When an added In atom in TiTaN2 in I41/amd (an ordered alloy, having taken the site of one Ti, which it pushed off) is calculated with r2SCAN, the Bader charge on In is 1.66 e, the μ(In) is 0 μ_B, the relaxation volume ΔV_rel is 29.0 Å3 and the d_min(In-N) is 2.20 Å.
We ran a mean-field microkinetic model on r2SCAN+rVV10//rev-vdW-DF2 (worse than guessing on published processes) on thermal (plasma-free) ALD of W on W(110), WOCl4 + CH3CH(CH3)OH chemistry (doses: 10 Pa for 2 s then 100 Pa for 10 s, with 5 s purges) (remark: this model missed its lab check; no growth of W, with solid WCl3 favoured; that may be false, as this functional puts deposition too far uphill) and found that its net per-cycle W growth at 200 °C is 0.00 atoms/nm².